First-principles data

crystal	system	functional	conduction band minimum below the vacuum level [eV]
tin(II) oxide	sheet	DFT-PBEsol	2.46